Calculated properties

| formula | symmetry | system | theory | remark | result |
|---|---|---|---|---|---|
| tetragonal CdSnS2 | P4/mmm, tetragonal | - | vdW-DF-cx | - | density of states within about 0.2 eV of the Fermi level 0.185 states/eV per atom; mean Fermi velocity 6.713 10⁵ m/s |
| hexagonal Ti3Mo3Ge2Si | P-62m, hexagonal | [0001] axis strained uniaxially by +1% | LDA | - | density of states within about 0.2 eV of the Fermi level 0.889 states/eV per atom |
| triclinic ordered MgAs0.5P3.5 | P1, triclinic | +2% equibiaxial strain in (001) | HSE06 | without LO-TO splitting | highest zone-center phonon frequency 488 cm⁻¹ |
| orthorhombic ordered Mg0.5Zn0.5Te | Pmc2_1, orthorhombic | -2.4% equibiaxial strain in (100) | r2SCAN | without LO-TO splitting | highest zone-center phonon frequency 270 cm⁻¹ |
| ZnV4GaC2 | P-6m2 | on the lattice of MgV4GaC2 | r2SCAN+SOC | - | density of states within about 0.2 eV of the Fermi level 0.541 states/eV per atom |
| InGaAl2Sb4 | Cm | - | PBEsol | - | lowest optical phonon at the zone centre (negative if imaginary) 36.69 cm⁻¹ |
| hexagonal BaIrTe | P-6m2, hexagonal | - | PBEsol | - | formation energy -0.6 eV per atom |
| monoclinic WTiSiGe3 | C2, monoclinic | - | PBEsol | - | volume 15 Å³ per atom |